## La3(B3O6)(BH4)2(BO3)(OH) [Pm]
DFT-HSE06 results
magnetization M: 0.00 μB/atom

## BaSrHfGeO6 [Pmmm]
r²SCAN+rVV10 results
magnetization M: 0.00 μB/atom

## KCu8Se2 [Cmmm]
DFT-r2SCAN results
magnetization M: 0.00 μB/atom

## AgAsSe2 [Cc]
r²SCAN+rVV10 results
magnetization M: 0.00 μB/atom

## cubic perovskite SrTaO3 [Pm-3m]
DFT-PBE results
magnetization M: 0.00 μB/atom

## KLiGaH5 [R3]
DFT-PBE results
magnetization M: 0.00 μB/atom

## Ca2Co2AlC [Immm]
DFT-r2SCAN results
magnetization M: 0.00 μB/atom

## zinc-blende GaSb [F-43m]
r²SCAN+rVV10 results
magnetization M: 0.00 μB/atom